Formula; Space group; System; Theory; Result
triclinic Mg3PdAl4(HPO4)4(PO4)4·8H2O; P1, No. 1; -; r²SCAN; "theoretical density 2.61 g/cm3; formation energy with respect to competing phases 21 meV/atom; cohesive energy E_c 4.81 eV per atom"
orthorhombic Er6Ni12Al18N; Amm2, No. 38; NM calculation; r²SCAN; "theoretical density 6.54 g/cm3; N(E_F) 0.35 per eV per atom"
Ni21Ga2B6; Fm-3m; -; r²SCAN; "theoretical density 8.56 g/cm3; formation energy with respect to competing phases -10 meV/atom; cohesive energy E_c 5.11 eV per atom; N(E_F) 0.53 per eV per atom"
triclinic Ti7Nb(CO3)16; P-1, No. 2; -; r²SCAN; "theoretical density 2.70 g/cm3; formation energy with respect to competing phases 58 meV/atom; cohesive energy E_c 6.08 eV per atom; N(E_F) 0.09 per eV per atom"
orthorhombic La2Ni; Pnma, No. 62; -; r²SCAN; "theoretical density 6.91 g/cm3; formation energy with respect to competing phases 0 meV/atom; cohesive energy E_c 4.38 eV per atom; N(E_F) 0.95 per eV per atom"
rhombohedral Ti8O13; R-3, No. 148; -; r²SCAN+U+rVV10; "theoretical density 3.91 g/cm3; formation energy with respect to competing phases 38 meV/atom"
perovskite ThTaN3; -; -; r²SCAN+rVV10; "theoretical density 11.49 g/cm3; formation energy with respect to competing phases 227 meV/atom; cohesive energy E_c 7.37 eV per atom"
tetragonal LiMg2GaTe4; I-42m, No. 121; -; r²SCAN+rVV10; "theoretical density 4.18 g/cm3; formation energy with respect to competing phases 10 meV/atom; cohesive energy E_c 3.15 eV per atom"
RbEuAsSe3; P21/c; -; r²SCAN+rVV10; "theoretical density 5.20 g/cm3; formation energy with respect to competing phases 24 meV/atom; cohesive energy E_c 3.66 eV per atom"
B2 TiOs; -; -; r²SCAN; "theoretical density 13.52 g/cm3; formation energy with respect to competing phases -275 meV/atom; cohesive energy E_c 7.21 eV per atom; N(E_F) 0.16 per eV per atom"
tetragonal AgGa2AsSe2; I-4m2, No. 119; -; r²SCAN+rVV10; "theoretical density 5.56 g/cm3; formation energy with respect to competing phases 24 meV/atom; cohesive energy E_c 3.40 eV per atom"
hexagonal YCuSi; P63/mmc, No. 194; -; GGA-PBEsol; "theoretical density 5.55 g/cm3; formation energy with respect to competing phases -45 meV/atom; N(E_F) 0.44 per eV per atom"
Ca27(SeO)(O2)26; I4mm; -; r²SCAN; "theoretical density 3.26 g/cm3; formation energy with respect to competing phases 161 meV/atom; cohesive energy E_c 4.64 eV per atom"
Hg4TeSeS2; I-42m; -; r²SCAN+rVV10; "theoretical density 7.79 g/cm3; formation energy with respect to competing phases 46 meV/atom; cohesive energy E_c 1.95 eV per atom; N(E_F) 0.01 per eV per atom"
orthorhombic Ti3NiC; Cmcm, No. 63; -; r²SCAN; "theoretical density 5.41 g/cm3; formation energy with respect to competing phases 19 meV/atom; cohesive energy E_c 5.85 eV per atom; N(E_F) 0.66 per eV per atom"
rhombohedral Ti5C3Se2; R-3m, No. 166; -; r²SCAN; "theoretical density 5.65 g/cm3; cohesive energy E_c 6.30 eV per atom; N(E_F) 0.252 per eV per atom"